Computed values

Calculations on zinc incorporated on the platinum sublattice (next to 6 Pd and 6 Pt) in monoclinic YPt2Pd3 [C2/m] (1 out of 12) with PET-OMat-S (machine-learned potential) yield an energy of substitution of -0.57 eV.

Calculations on phosphorus incorporated on the sulfur sublattice (site 4 of 4) in trigonal CdZn5S4Te2 [P3m1] (1 out of 16) with LDA (remark: doubtful: it includes the strain energy of another functional's geometry) yield an energy of substitution of 1.98 eV.

Calculations on antimony incorporated on the phosphorus sublattice (site 2 of 2) in monoclinic CsSiP2O7F [P21] (1 out of 8) with LDA (remark: doubtful: it includes the strain energy of another functional's geometry) yield an energy of substitution of 5.67 eV.

With r2SCAN, we obtain for bismuth incorporated on the calcium sublattice in kutnahorite (CaMnC2O6) (1 out of 4) an energy of substitution of 7.71 eV.

Calculations on rhenium incorporated on the hafnium sublattice in delta-hafnium nitride (1 out of 16) with r2SCAN+SOC (remark: doubtful: it includes the strain energy of another functional's geometry) yield an energy of substitution of 4.91 eV.

With r2SCAN, we obtain for S substituting for N (next to 6 W) in V2W3C2N3 [P3m1] (1 in 12) an energy of substitution of 3.20 eV.

Calculations on silicon incorporated on the sulfur sublattice in β-gallium(II) sulfide [P63/mmc] (1 out of 16) with rVV10 yield an energy of substitution of 3.30 eV.

Calculations on Cr substituting for Si in TiSi2 [P3212] (1 in 18) with PBEsol yield an energy of substitution of 2.12 eV.

With r2SCAN, we obtain for substitutional beryllium in α-tin [Fd-3m] (1 out of 32) (remark: doubtful) an energy of substitution of 1.09 eV.

With r2SCAN, we obtain for lead incorporated on the magnesium sublattice (13-fold site) in rhombohedral Mg2Hf2Pt3 [R3m] (1 out of 8) an energy of substitution of 1.62 eV.

With HSE06+D3(BJ), we obtain for scandium incorporated on the tungsten sublattice (next to 2 S and 4 Se) in triclinic W3ReSSe7 [P1] (1 out of 6) (remark: doubtful: the cell's symmetry or starting geometry may have kept it from a lower structure) an energy of substitution of -0.92 eV.

With HSE06, we obtain for zinc incorporated on the aluminum sublattice in orthorhombic GaAlPAs [Pmm2] (1 out of 8) (remark: doubtful: it includes the strain energy of another functional's geometry) an energy of substitution of 1.73 eV.

Calculations on arsenic incorporated on the sulfur sublattice (site 1 of 6) in trigonal NbWMoS6 [P3m1] (1 out of 24) with r2SCAN+D3(BJ) yield an energy of substitution of 2.39 eV.

Calculations on cobalt incorporated on the platinum sublattice (site 2 of 3) in monoclinic ZrTi4Pt3Si8 [Pm] (1 out of 6) with r2SCAN+rVV10 yield an energy of substitution of 0.63 eV.

Calculations on vanadium incorporated on the molybdenum sublattice in majindeite (Mg2Mo3O8) (1 out of 6) with r2SCAN+D3(BJ) (remark: doubtful: it includes the strain energy of another functional's geometry) yield an energy of substitution of -1.75 eV.

With r2SCAN, we obtain for Te substituting for P in Ta4CoP [P4/mcc] (1 in 4) an energy of substitution of 3.74 eV.

With r2SCAN, we obtain for gallium incorporated on the magnesium sublattice (site 2 of 2) in rhombohedral Mg2ZnWO6 [R3] (1 out of 8) an energy of substitution of 3.47 eV.

With vdW-DF2, we obtain for carbon incorporated on the oxygen sublattice in monoclinic Ba4In2O [P21/m] (1 out of 4) (remark: doubtful: it includes the strain energy of another functional's geometry) an energy of substitution of 7.09 eV.

Calculations on silicon incorporated on the arsenic sublattice in tetragonal In2AlAs2Sb [I-4m2] (1 out of 10) with SG4 (remark: doubtful) yield an energy of substitution of 1.30 eV.

Calculations on P substituting for S (6-fold site) in Ca3Sc3ZnS8 [R-3m] (1 in 16) with r2SCAN yield an energy of substitution of 1.26 eV.

With HSE06, we obtain for boron incorporated on the carbon sublattice (5-fold site) in monoclinic Mg2C3 (magnesium sesquicarbide) [C2/m] (1 out of 36) an energy of substitution of 1.55 eV.

With PBEsol, we obtain for tin incorporated on the gallium sublattice in chalcopyrite copper gallium sulfide (1 out of 8) an energy of substitution of 1.66 eV.

With MACE-MPA-0+D3(BJ) (machine-learned potential), we obtain for carbon incorporated on the nitrogen sublattice (site 1 of 2) in orthorhombic Al4N3P [Cmc21] (1 out of 18) an energy of substitution of 2.94 eV.

Calculations on chlorine incorporated on the sulfur sublattice (site 2 of 2) in trigonal Hf3TiS4Se4 [P-3m1] (1 out of 12) with rVV10 yield an energy of substitution of -0.10 eV.